Calculated properties

M-YNbO4, Rh atom occupying a Nb lattice site, substitution level 1/4; DD-r2SCANH; theoretical E_gap (HOMO-LUMO): 2.530 eV; net spin magnetization integrated over the cell: 2 μ_B; largest on-site spin moment: 0.970 μ_B